DFT results

PdSnTe (Pbca), (001) surface, slab: large by RPBE → carbon adsorption energy calculated with the RPBE functional 4.80 eV, ΔE_ads(CH3) at the RPBE level 1.31 eV, RPBE adsorption energy of C relative to that of CH3 3.49 eV
HoCoGe2(110) surface (Cmcm, #63) by RPBE → carbon adsorption energy calculated with the RPBE functional 2.20 eV, ΔE_ads(CH3) at the RPBE level 0.53 eV, RPBE adsorption energy of C relative to that of CH3 1.67 eV
IrPd4Cu9Ga2(041) surface (Cmmm, #65) by RPBE → carbon adsorption energy calculated with the RPBE functional 2.71 eV
Ni8Al2P (I4/mmm, #139), slab: large by RPBE (remark: +2.01 eV on another face) → carbon adsorption energy calculated with the RPBE functional 0.86 eV
NiB4 (R-3m, #166) by RPBE → carbon adsorption energy calculated with the RPBE functional 2.18 eV
ZrCu4Cd (F-43m, #216) by RPBE → carbon adsorption energy calculated with the RPBE functional 2.83 eV
Pt2SbTe3(001) surface (C2/m, #12), slab: large by RPBE → carbon adsorption energy calculated with the RPBE functional 4.60 eV, ΔE_ads(CH3) at the RPBE level 0.87 eV, RPBE adsorption energy of C relative to that of CH3 3.73 eV
W4GeSi5(001) surface (Pmma, #51), slab: large by RPBE → carbon adsorption energy calculated with the RPBE functional 2.24 eV, oxygen adsorption energy calculated with the RPBE functional -0.03 eV, RPBE adsorption energy difference E_ads(C) − E_ads(O) 2.26 eV
Pd8InB (P-31m), (0001) surface by RPBE → carbon adsorption energy calculated with the RPBE functional 2.69 eV, ΔE_ads(CH3) at the RPBE level 1.12 eV, RPBE adsorption energy of C relative to that of CH3 1.57 eV
Pd2In3Sn(111) surface (Pn-3m, #224), slab: large by RPBE (remark: relaxed again to a volume 8% larger than its try's) → carbon adsorption energy calculated with the RPBE functional 4.48 eV, ΔE_ads(CH3) at the RPBE level 0.85 eV, RPBE adsorption energy of C relative to that of CH3 3.63 eV
ReMnB4(001) surface (Pmma, #51) by RPBE → carbon adsorption energy calculated with the RPBE functional 1.56 eV, oxygen adsorption energy calculated with the RPBE functional -0.33 eV, RPBE adsorption energy difference E_ads(C) − E_ads(O) 1.89 eV
Co4SbTe7(0001) surface (P3m1, #156) by RPBE → carbon adsorption energy calculated with the RPBE functional 3.86 eV, ΔE_ads(CH3) at the RPBE level 0.89 eV, RPBE adsorption energy of C relative to that of CH3 2.96 eV
YbNiBi2(001) surface (P4/nmm, #129) by RPBE (remark: relaxed again to a volume 10% larger than its try's) → carbon adsorption energy calculated with the RPBE functional 3.98 eV, oxygen adsorption energy calculated with the RPBE functional -0.49 eV, RPBE adsorption energy difference E_ads(C) − E_ads(O) 4.47 eV
Cu4Si (P213, #198) by RPBE (remark: +3.24 eV on another face) → carbon adsorption energy calculated with the RPBE functional 3.49 eV
Pd6In2B (P63mc), (0001) surface, slab: large by RPBE → carbon adsorption energy calculated with the RPBE functional 4.15 eV, ΔE_ads(CH3) at the RPBE level 1.02 eV, RPBE adsorption energy of C relative to that of CH3 3.12 eV
Pd4Se (P-421c), (100) surface by RPBE → carbon adsorption energy calculated with the RPBE functional 1.40 eV
LaPd2Ge2(103) surface (I4/mmm, #139) by RPBE → carbon adsorption energy calculated with the RPBE functional 2.98 eV, ΔE_ads(CH3) at the RPBE level 0.91 eV, RPBE adsorption energy of C relative to that of CH3 2.07 eV
Ni3Si (Pm-3m), (111) surface, slab: large by RPBE → carbon adsorption energy calculated with the RPBE functional 2.51 eV, oxygen adsorption energy calculated with the RPBE functional 0.05 eV, RPBE adsorption energy difference E_ads(C) − E_ads(O) 2.46 eV
TiNi6Pt4ZnAl8(120) surface (I-4, #82) by RPBE → carbon adsorption energy calculated with the RPBE functional 2.39 eV
Co18Ni14IrCu11(0001) surface (R-3m, #166) by RPBE → carbon adsorption energy calculated with the RPBE functional 2.59 eV
W6Al4Ge3Si4(001) surface (I4/mmm, #139), slab: large by RPBE → carbon adsorption energy calculated with the RPBE functional 1.40 eV, oxygen adsorption energy calculated with the RPBE functional -1.31 eV, RPBE adsorption energy difference E_ads(C) − E_ads(O) 2.72 eV
La3RuPt2In3 (P-62m), (11-21) surface by RPBE → carbon adsorption energy calculated with the RPBE functional 2.61 eV
B2 TiFe(110) surface by RPBE → carbon adsorption energy calculated with the RPBE functional 0.79 eV, oxygen adsorption energy calculated with the RPBE functional -2.12 eV, RPBE adsorption energy difference E_ads(C) − E_ads(O) 2.90 eV
Th3Ni3Sb4(110) surface (I-43d, #220) by RPBE → carbon adsorption energy calculated with the RPBE functional 2.35 eV